Calculated properties

We ran LAK on r2SCAN geometries on an O atom (bonded to 3 Ga; 3.09 Å from the defect) at an O vacancy holding one H (charge -1; as H on metal; the missing O was bonded to 2 In and 1 Zn; nearest metals In at 1.8 Å, In at 1.9 Å, Zn at 2.2 Å, Ga at 3.3 Å and Zn at 3.5 Å) in a-InGaZnO4 cooled at a rate of 3 × 10¹² K/s (remark: such values missed their lab check; a learned potential made the glass; it may ionize in a larger cell; metals trap two of the electrons, and in HSE06 such forms are almost never as stable as charge +1) and found that its ¹⁷O quadrupolar coupling constant C_Q is 4.89 MHz. When an N atom (bonded to 6 Ti at 2.10 to 2.20 Å; 2.9 Å from the defect's centre; 4.3 Å into the electrode from the electrode's other outer plane) at O on N's site (4.3 Å into the electrode from the electrode's outer plane) in a stack of (010)-oriented monoclinic ZrO2 between two (001)-oriented TiN electrodes with O added at an areal density of 5.5 nm⁻² is calculated with PBEsol ΔSCF on r2SCAN geometries (remark: atoms' shifts narrowly missed their lab check; one small model of the interface), the N 1s BE (vs. EF, calibrated to one measured line) is 397.35 eV, the N 1s XPS peak shift on the binding-energy scale, measured from the mean position inside the defect-free electrode is -0.05 eV, the N 1s binding energy shift due to initial-state effects, relative to the line averaged over the electrode interior before the defect is introduced is -0.05 eV and the contribution of final-state effects to the nitrogen 1s XPS shift from the mean peak position inside the electrode of the defect-free system is 0.00 eV. We ran r2SCAN+rVV10 on a 5-atom Al cluster on α-cristobalite SiO2(101) with 2.4 OSiMe3 and 2.4 OH per nm² (unreacted with the surface) (remark: this method missed its lab check; may include a change of the surface itself; an atom lies within the surface; rests on an intact structure that is metastable against reacting with the surface; the flat form isn't level) and found that its energy of the heaped or upright form relative to the flat-lying form is -0.44 eV. We ran r²SCAN on a Σ5 (210)[001] symmetric tilt boundary in fcc Cu containing interstitial O (30-site bicrystal, 3.6 Å wide at its narrowest, GBs every 12 Å, one O atom per 0.14 nm² of GB, strained along the GB normal at 0 K with lateral lattice constants fixed, ε = 0 at the pristine bicrystal length, positive = tensile) (remark: a rearranged structure's, as it has already given way in part) and found that its σn at ε = 18% is 10.0 GPa. When an O atom (bonded to 2 In and 2 Zn; 3.43 Å from the defect) at interstitial H (charge +1; as a hydroxyl; nearest metals Zn at 2.3 Å, In at 2.5 Å, In at 2.6 Å, In at 2.8 Å and In at 2.9 Å) in amorphous In-Zn oxide (In:Zn = 1:2) is calculated with r²SCAN (remark: not checked against measurements; a learned potential made the glass; without the cell's charged background, about 0.2 eV higher per unit of positive charge; with the core hole its sign may differ), the initial-state O 1s binding energy relative to the average for oxygen in the defect-free film is 0.27 eV and the initial-state O 1s core-level binding energy shift relative to the same atom in the defect-free structure is -0.05 eV. We ran G0W0@ωB97X-D3(BJ)//ωB97X-D3(BJ) on gaseous SiEtCl3 (name: trichloro(ethyl)silane) and found that its EB of occupied level 7 (numbered from the HOMO, degenerate levels grouped) is 13.8 eV, its EB of occupied level 8 (numbered from the HOMO, degenerate levels grouped) is 14.6 eV, its EB of occupied level 9 (numbered from the HOMO, degenerate levels grouped) is 15.5 eV, its EB of occupied level 10 (numbered from the HOMO, degenerate levels grouped) is 16.2 eV and its EB of occupied level 11 (numbered from the HOMO, degenerate levels grouped) is 17.6 eV. We ran r2SCAN+rVV10//rev-vdW-DF2 on the reaction SiH3N(CH3)2* → N(CH3)2* + SiH3* on Ru/Si-terminated CsCl-type RuSi(110) precovered with 12.3 F per nm² (0.97 nm² cell) (remark: the same calculation in rev-vdW-DF2 missed its lab check on clean surfaces' barriers; the surface itself rearranges; the layer rearranges into a lower form than its reference; an adsorbed state may be short-lived; it may split as it lands; the layer has a lower arrangement that the search missed; counts from the reactant's rearranged layer; the top may be too high, as its layer is in a higher form than the reactant's; may include a further rebuilding of the surface; only an estimate, as no saddle converged) and found that its forward barrier Ea,fwd, referenced to the adsorbed reactant is 6.45 eV. When the reaction Ni(CH2CHCH2)(Cp)* → Ni(CH2CHCH)(Cp)* + H* on Si-terminated NiSi2(111) precovered with 5.2 CH3 per nm² (1.15 nm² cell) is calculated with optB88-vdW//rev-vdW-DF2 (remark: the same calculation in rev-vdW-DF2 missed its lab check on clean surfaces' barriers), the forward barrier Ea,fwd, referenced to the adsorbed reactant is 1.25 eV and the transition-state level on the energy profile, with the gas-phase reactant as zero is 0.35 eV. We ran RPBE on r2SCAN geometries on Ni substituting for Ti at the cation-centred (111) coherent twin boundary in TiN in Fm-3m (remark: not checked against measurements) and found that its E_seg at the site nearest the fault plane, negative for binding is -0.168 eV and its segregation energy E_seg on the site near the fault with the lowest r2SCAN energy, which this method does not place lowest, negative when bound is -0.003 eV. When the reaction HCOOH* → CHOH* + O* on Ru(0001) precovered with 3.1 Me-amd per nm² (1.59 nm² cell, Me-amd: N,N'-dimethylacetamidinate) is calculated with rev-vdW-DF2 (remark: this method missed its lab check on clean surfaces' barriers; an adsorbed state may be short-lived), the Ea of the reverse step, with the products adsorbed apart as the reference is 1.47 eV. When fluorine substituting for oxygen next to nitrogen substituting for oxygen (FO–NO) in zircon-type ZrSiO4 (charge -1, spin 1/2, about Cs symmetry, nucleus: O with 1 Si at 1.61 Å and 2 Zr at 2.15 to 2.18 Å, 2.15 Å from the atom with the most spin) is calculated with PBEsol on HSE06 geometries (remark: this charge is never the stable one; the sign means little, as η is near 1), the ¹⁷O CQ is -2.53 MHz. We ran transition-state theory on r2SCAN+rVV10 on the reaction H2O(g) + Cl* → OH* + HCl(g) (exchange with a surface group; the molecule's H atom bonds to the surface group's Cl atom, and the rest of the molecule stays on the surface) at a surface Al atom on otherwise adsorbate-free AlN(10-10) surface (adjacent N-H group, surface supercell of 1.23 nm²) (remark: not checked against measurements; a barrierless path may exist; the products lie above the transition state; the saddle may be that of another motion) and found that its log10 of the rate in s⁻¹ per unoccupied site for gas-phase reactant at 1 Torr crossing the barrier at 1100 °C is 2.1, its log10 of the rate in s⁻¹ per unoccupied site for gas-phase reactant at 1 Torr crossing the barrier at 1350 °C is 2.3 and its log10 of the rate in s⁻¹ per unoccupied site for gas-phase reactant at 1 Torr crossing the barrier at 1600 °C is 2.5.